Computed values

beta-Ga<sub>2</sub>O<sub>3</sub>, Li–N complex (Li<sub>Ga</sub>–N<sub>O</sub>), charge +1, spin 1, on the Ga site with 4 O at a mean 1.84 Å and the O site with 3 Ga at a mean 1.91 Å, about C1 symmetry, nucleus: N with 1 O at 1.27 Å, 1 Ga at 2.20 Å and 1 Li at 2.36 Å, part of the defect and with the most spin
functional: r2SCAN on HSE06 geometries
remark: in a test radical the isotropic part was over 25% off the all-electron value
¹⁴N Fermi contact hyperfine constant: 49.5 MHz
nitrogen-14 anisotropic hyperfine parameter (A∥ − a)/2: -20.1 MHz